DFT results

compound & case & functional & remark & transition level above valence band of amorphous InGaZnO4 (+2/+1) [eV] \\
\hline
N on O's site with added F near the interface of amorphous SiO2 on amorphous InGaZnO4 (model 2) & 6.4 Å into the amorphous InGaZnO4 from interface 1 & TASK & one site in one model; one charge is only metastable; the glass itself may hold the carrier; includes a wider rearrangement of the stack; the same calculation in HSE06 missed its lab check & -0.18 \\